compound; case; method; remark; result
reaction MoCl* → Mo* + Cl* on Mo(321) precovered with 7.2 Cl per nm²; 1.11 nm² cell; harmonic transition-state theory on r2SCAN+rVV10//rev-vdW-DF2; "the same calculation in rev-vdW-DF2 missed its lab check on clean surfaces' barriers; the layer rearranges into a higher form than its reference, and a lower one may exist; an adsorbed state may be short-lived; the barrier may be far too high, as the path may not begin at the reactant's lowest pose; the saddle has no imaginary mode on a rigid slab; may be too fast, as any rise to the separated fragments isn't counted"; "log10 of the rate constant of the forward reaction in s⁻¹ at 200 °C 1.3; log10 of the rate constant of the forward reaction in s⁻¹ at 300 °C 3.3; log10 of the rate constant of the forward reaction in s⁻¹ at 400 °C 4.7"
reaction Ru(chd)(CO)2* → Ru(CO)2* + chd* on Ru(0001); chd: 1,3-cyclohexadiene; harmonic transition-state theory on rev-vdW-DF2; "this method missed its lab check on barriers; DFT didn't follow the whole path; the saddle is mainly another motion than the bond's breaking"; "log10 of the rate constant of the forward reaction in s⁻¹ at 200 °C 0.3; log10 of the rate constant of the forward reaction in s⁻¹ at 300 °C 2.6; log10 of the rate constant of the forward reaction in s⁻¹ at 400 °C 4.3; log10 of the reverse rate constant in s⁻¹ at 300 °C, per site at unit coverages 0.7"
CH2CHCHCHO* + O* → CH2CHCHCO* + OH* step on the (211) surface of Ir; -; harmonic transition-state theory on rev-vdW-DF2; "this method missed its lab check on barriers; a much lower path may exist"; "lg(k_f/s⁻¹) at 200 °C, site-normalised, unit coverages -10.6; lg(k_f/s⁻¹) at 300 °C, site-normalised, unit coverages -6.5; lg(k_f/s⁻¹) at 400 °C, site-normalised, unit coverages -3.6; log10 of the reverse rate constant in s⁻¹ at 300 °C, per site at unit coverages -4.8"
reaction RhCp(CO)2* → Rh(cyclo[CCHCHCHCH])(CO)2* + H* on Rh(111); -; harmonic transition-state theory on optB88-vdW//rev-vdW-DF2; "the same calculation in rev-vdW-DF2 missed its lab check on barriers; it probably has a faster way to split"; "log10 of the rate constant of the forward reaction in s⁻¹ at 200 °C 6.4; log10 of the rate constant of the forward reaction in s⁻¹ at 300 °C 7.4; log10 of the rate constant of the forward reaction in s⁻¹ at 400 °C 8.2; log10 of the reactive sticking coefficient at 300 °C 0.0"
reaction Si(CH3)(N(C(CH3)(NCH3))(CH3))* → Me-amd* + SiCH3* on Cu(111); Me-amd: N,N'-dimethylacetamidinate; harmonic transition-state theory on optB88-vdW//rev-vdW-DF2; the same calculation in rev-vdW-DF2 missed its lab check on barriers; "log10 of the rate constant of the forward reaction in s⁻¹ at 200 °C 7.3; log10 of the rate constant of the forward reaction in s⁻¹ at 300 °C 8.2; log10 of the rate constant of the forward reaction in s⁻¹ at 400 °C 8.8; log10 of the reverse rate constant in s⁻¹ at 300 °C, per site at unit coverages 10.0"
loss of one Cl atom from adsorbed AlCl2I to the Al/Rh-terminated RhAl(110) surface, leaving AlClI* and Cl*; -; harmonic transition-state theory on rev-vdW-DF2; "this method missed its lab check on barriers; a pose with a barely broken bond is lower; the saddle has no imaginary mode on a rigid slab"; "log10 of the rate constant of the forward reaction in s⁻¹ at 200 °C 12.1; log10 of the rate constant of the forward reaction in s⁻¹ at 300 °C 12.2; log10 of the rate constant of the forward reaction in s⁻¹ at 400 °C 12.2; log10 of the reverse rate constant in s⁻¹ at 300 °C, per site at unit coverages 12.5"
reaction Si2H6* → 2 SiH3* on Si-terminated tetragonal MoSi2(112) precovered with 16.9 Si per nm²; 1.24 nm² cell; harmonic transition-state theory on RPBE//rev-vdW-DF2; "the surface itself rearranges; the layer rearranges into a lower form than its reference; the layer has a lower arrangement that the search missed; counts from the reactant's rearranged layer; the reactant is unbound in this method, so this means little"; "log10 of the rate constant of the forward reaction in s⁻¹ at 200 °C 2.3; log10 of the rate constant of the forward reaction in s⁻¹ at 300 °C 3.9; log10 of the rate constant of the forward reaction in s⁻¹ at 400 °C 5.1"
reaction Al(N(CH3)2)3* + Ni(tmeda)Cl2* → Al(N(CH3)2)3Cl* + Ni(tmeda)Cl* on Al/Ni-terminated NiAl(110); tmeda: tetramethylethylenediamine; harmonic transition-state theory on r2SCAN+rVV10//rev-vdW-DF2; "the same calculation in rev-vdW-DF2 missed its lab check on barriers; only an estimate, as no saddle converged"; "lg(k_f/s⁻¹) at 200 °C, site-normalised, unit coverages 3.9; lg(k_f/s⁻¹) at 300 °C, site-normalised, unit coverages 5.3; lg(k_f/s⁻¹) at 400 °C, site-normalised, unit coverages 6.3; log10 of the reverse rate constant in s⁻¹ at 300 °C, per site at unit coverages 4.2"
cyclo[CH2CH2CHCHCH](ad) → HCp(ad) + H(ad) on RuAl(100) (Al-terminated); -; harmonic transition-state theory on optB88-vdW//rev-vdW-DF2; the same calculation in rev-vdW-DF2 missed its lab check on barriers; "log10 of the rate constant of the forward reaction in s⁻¹ at 200 °C 1.3; log10 of the rate constant of the forward reaction in s⁻¹ at 300 °C 3.3; log10 of the rate constant of the forward reaction in s⁻¹ at 400 °C 4.8; log10 of the reverse rate constant in s⁻¹ at 300 °C, per site at unit coverages 2.8"
the reaction C6H6* → cyclo[CCHCHCHCHCH]* + H* on Ni(111); -; harmonic transition-state theory on optB88-vdW//rev-vdW-DF2; the same calculation in rev-vdW-DF2 missed its lab check on barriers; "log10 of the rate constant of the forward reaction in s⁻¹ at 200 °C 1.1; log10 of the rate constant of the forward reaction in s⁻¹ at 300 °C 3.4; log10 of the rate constant of the forward reaction in s⁻¹ at 400 °C 5.0; log10 of the reverse rate constant in s⁻¹ at 300 °C, per site at unit coverages 9.2; log10 of the reactive sticking coefficient at 300 °C -0.1"
the reaction CH4* → CH3* + H* on Si-terminated C54-TiSi2(111); -; harmonic transition-state theory on r2SCAN+rVV10//rev-vdW-DF2; the same calculation in rev-vdW-DF2 missed its lab check on barriers; "log10 of the rate constant of the forward reaction in s⁻¹ at 200 °C -4.4; log10 of the rate constant of the forward reaction in s⁻¹ at 300 °C -2.0; log10 of the rate constant of the forward reaction in s⁻¹ at 400 °C -0.3; log10 of the reverse rate constant in s⁻¹ at 300 °C, per site at unit coverages 1.1; log10 of the reactive sticking coefficient at 300 °C -13.4"